CaCu2S2 [No. 164]; DFT-PBEsol; lowest ω_opt(Γ) (< 0 if imaginary): 77.89 cm⁻¹; mean κ_lat (T = 300 K): 2.001 W/(m K); 300 K lattice thermal conductivity (LTC) transverse to the c axis: 2.161 W/(m K); κ_L along the c axis at 300 K: 1.680 W/(m K); Tr(κ_L)/3 at 300 K with zero isotopic mass variance: 2.007 W/(m K)
HfTi3Si2C6 [No. 156]; DFT-PBEsol; lowest ω_opt(Γ) (< 0 if imaginary): 29.70 cm⁻¹
ScRuRhGa [No. 216]; PET-OMat-S (machine-learned potential); lowest ω_opt(Γ) (< 0 if imaginary): 158.6 cm⁻¹
Y3TaN4 [No. 65]; DFT-PBEsol; lowest ω_opt(Γ) (< 0 if imaginary): 110.0 cm⁻¹; electron-phonon coupling constant λ: 0.562; electronic mean free path at T = 300 K: 7.009 nm